Mn4SeTe3 (Pmm2), +3.6% shear strain between [100] and [001] / rev-vdW-DF2 / calculated band gap 0.29 eV
CoNi<sub>2</sub>Si<sub>6</sub> (P-3m1), (0001) plane strained biaxially by +1.5%, remaining dimensions unchanged / TPSS / calculated band gap 0.00 eV
WO3 (Pm-3m) / PBE / calculated band gap 0.65 eV; vs observed: WO3 (P21/c): band gap = 2.7 eV (n-type)
Cd<sub>2</sub>ZnF<sub>6</sub> (Immm), 6 GPa / PBE / calculated band gap 3.19 eV
PbSn4S5 (I4/mmm), +0.75% biaxial strain in the (001) plane / r2SCAN / calculated band gap 0.00 eV
ZrNbO4 (R-3m) / LDA (VWN) / calculated band gap 0.00 eV
Ga2AlInO6 (R3) / PBE0@PBE / calculated band gap 5.04 eV
ordered AlTe<sub>0.5</sub>Se<sub>0.25</sub>S<sub>0.25</sub> (P3m1) / PBE+D3(BJ) / calculated band gap 0.93 eV
Pb2BiSbS6 (C2/m) / RPBE / calculated band gap 0.00 eV
InGa<sub>5</sub>Te<sub>6</sub>, 2D form, biaxial strain ε<sub>∥</sub> = -1.2% / PBE0@PBE / calculated band gap 2.71 eV
ScAlO<sub>3</sub> (C2/m) / HSE06 / calculated band gap 6.17 eV
ordered Mg<sub>0.5</sub>Zn<sub>0.5</sub>SiN<sub>2</sub> (P2<sub>1</sub>) / HSE06@PBE / calculated band gap 5.16 eV
SrCaRuTaO<sub>6</sub> (F-43m) / LDA / calculated band gap 0.00 eV
SnSeS, 2D form, biaxial strain ε<sub>∥</sub> = +1.5% / HSE06@PBE / calculated band gap 1.67 eV
TiTe<sub>2</sub>, 2D form, biaxial strain ε<sub>∥</sub> = +3.6% / PBEsol / calculated band gap 0.00 eV
InGaMgO<sub>4</sub> (R3m), +2.4% [1-100]/[0001] shear strain / LDA / calculated band gap 2.30 eV